ordered Cd$_{0.75}$Zn$_{0.25}$Te$_{0.75}$Se$_{0.25}$ (Amm2, #38) / AM05 / hole mass (harmonic mean over directions): 0.175 m_e / energy of mixing from Cd3ZnTe4 and Cd3ZnSe4 in the Amm2 structure: 0.188 meV/atom
PAsO$_{4}$ (Pnma, #62), nanosheet, 1 ML / rev-vdW-DF2 (remark: doubtful) / hole mass (harmonic mean over directions): 4.097 m_e
ScBiSb$_{2}$Te$_{6}$ (Cm, #8), nanosheet, layer count 2 / LDA / hole mass (harmonic mean over directions): 0.885 m_e
ordered GaSe$_{0.5}$S$_{0.5}$ (Cm, #8), nanosheet, 1 ML / r2SCAN+D3(BJ) (remark: doubtful) / hole mass (harmonic mean over directions): 3.196 m_e
ordered MgAl$_{0.5}$In$_{1.5}$S$_{4}$ (R$\bar{3}$m, #166) / LDA / hole mass (harmonic mean over directions): 0.697 m_e
ordered CaZr$_{0.5}$Ti$_{0.5}$O$_{3}$ (Fm$\bar{3}$m, #225) / PBEsol (remark: doubtful) / hole mass (harmonic mean over directions): 1.209 m_e
ordered Mg$_{0.2}$Zn$_{0.8}$S (Imm2, #44) / r2SCAN / hole mass (harmonic mean over directions): 0.460 m_e / highest zone-centre vibration of the computed cell: 370.8 cm⁻¹
TiSn$_{2}$S$_{6}$ (C2/m, #12) / r2SCAN / hole mass (harmonic mean over directions): 0.680 m_e
ordered ZnSn$_{0.5}$Si$_{0.5}$O$_{3}$ (R3, #146) / PBEsol / hole mass (harmonic mean over directions): 2.148 m_e
Pb$_{4}$SnSe$_{4}$Te (R3m, #160) / vdW-DF2 (remark: doubtful) / hole mass (harmonic mean over directions): 0.103 m_e
ordered Cd$_{0.75}$Zn$_{0.125}$Hg$_{0.125}$Se (P1, #1) / PBEsol / hole mass (harmonic mean over directions): 0.118 m_e / energy of mixing from Cd3ZnSe4 and Cd3HgSe4 in the Pc structure: -0.436 meV/atom
TeMoO$_{6}$ (P4/mmm, #123) / r2SCAN (remark: doubtful) / hole mass (harmonic mean over directions): 1.383 m_e
CdHgBeZnS$_{4}$ (Cm, #8) / LDA / hole mass (harmonic mean over directions): 0.311 m_e
alpha-HgI$_{2}$ (P4$_{2}$/nmc, #137), nanosheet, layer count 3 / PBE+D3(BJ) / hole mass (harmonic mean over directions): 0.562 m_e
ordered In$_{0.5}$Al$_{0.375}$Ga$_{0.125}$P$_{0.5}$As$_{0.5}$ (P1, #1) / PBEsol / hole mass (harmonic mean over directions): 0.159 m_e / energy of mixing from InGaPAs and InAlPAs in the I212121 structure: 0.567 meV/atom
Al$_{7}$P$_{3}$Sb$_{2}$As$_{2}$ (P1, #1) / PBE+D3 / hole mass (harmonic mean over directions): 0.319 m_e
ScInGa2O6 (P-3m1) / PBEsol / hole mass (harmonic mean over directions): 2.181 m_e / shear modulus (Hill average): 80.40 GPa / Young's modulus (Hill average): 211.5 GPa / elastic constant C11: 290.0 GPa / elastic constant C12: 152.1 GPa
HfSn$_{2}$S$_{6}$ (C2/m, #12) / PBE+D3(BJ) / hole mass (harmonic mean over directions): 0.517 m_e
Sn$_{2}$GeSeTe$_{2}$ (P3m1, #156) / PBEsol / hole mass (harmonic mean over directions): 0.169 m_e
ordered SnS$_{1.25}$Se$_{0.75}$ (Pm, #6) / PBE+D3(BJ)+SOC (remark: doubtful) / hole mass (harmonic mean over directions): 0.505 m_e
MnZnCl$_{4}$ (C2/m, #12), nanosheet, 1 ML / rVV10 (remark: doubtful) / hole mass (harmonic mean over directions): 1.437 m_e
ordered HfSn$_{0.5}$Si$_{0.5}$O$_{4}$ (Immm, #71) / PBE / hole mass (harmonic mean over directions): 1.674 m_e
Zn6Se3Te2S (P1) / PBEsol / hole mass (harmonic mean over directions): 0.410 m_e / shear modulus (Hill average): 32.68 GPa / Young's modulus (Hill average): 84.36 GPa / highest zone-centre vibration of the computed cell: 280.6 cm⁻¹ / energy of mixing from Zn2SeTe and Zn2SeS in the P2 structure: 10.99 meV/atom / Poisson's ratio (Hill average): 0.291
WMoO6 (Pm), sheet, 2 layers / LDA / hole mass (harmonic mean over directions): 1.200 m_e
Y2InN3 (Pmmm) / LDA / hole mass (harmonic mean over directions): 0.314 m_e
ordered Hf$_{0.25}$Zr$_{0.75}$PtGe (P$\bar{4}$3m, #215) / PBEsol / hole mass (harmonic mean over directions): 0.386 m_e / shear modulus (Hill average): 65.44 GPa / Young's modulus (Hill average): 172.8 GPa / highest zone-centre vibration of the computed cell: 242.1 cm⁻¹ / energy of mixing from ZrPtGe and HfPtGe in the F-43m structure: -0.276 meV/atom / Poisson's ratio (Hill average): 0.321
Mg2Sn2SiGeO10 (Cm) / r2SCAN (remark: doubtful) / hole mass (harmonic mean over directions): 2.905 m_e
ordered Hf$_{0.5}$Ti$_{0.5}$S$_{2}$ (P2/m, #10), nanosheet, layer count 2 / LDA (remark: doubtful: the gap is so narrow that the bands may be inverted) / hole mass (harmonic mean over directions): 0.181 m_e
Cd5HgS3Te3 (Pm) / mBJ / hole mass (harmonic mean over directions): 0.367 m_e
Bi$_{4}$Se$_{3}$SI$_{4}$ (Pm, #6) / r2SCAN (remark: doubtful) / hole mass (harmonic mean over directions): 2.609 m_e
rutile TiO$_{2}$ (P4$_{2}$/mnm, #136) / PBEsol / hole mass (harmonic mean over directions): 2.912 m_e; vs expt.: TiO2 (anatase, I41/amd): hole mass = 0.8 m_e (298 K)
ordered La$_{2}$Hf$_{1.5}$Ti$_{0.5}$O$_{7}$ (R$\bar{3}$m, #166) / PW91 (remark: doubtful) / hole mass (harmonic mean over directions): 0.699 m_e